Computed values

product complex (PC) for the silylation Al(CH3)3(g) + Si2Cl6(g) → Al(SiCl3)(CH3)2(g) + SiCl3CH3(g), in the singlet electronic state | PBE0-D3(BJ)//ωB97X-D3(BJ) (remark: not checked against measurements) | enthalpy change from the free reactants at 298 K: -79.7 kJ/mol